We ran GGA-PBEsol on PbGaIO6 in No. 149 and found that its atomic volume is 13.9 Å3/atom.
We ran HSE on AuCuGa in P3m1 and found that its atomic volume is 15.3 Å3/atom.
We ran r2SCAN+SOC on iridium palladium germanide (Ir2PdGe3) in No. 123 and found that its atomic volume is 14.9 Å3/atom.
When BiSrS2Cl in No. 12 is calculated with AM05, the atomic volume is 29.1 Å3/atom.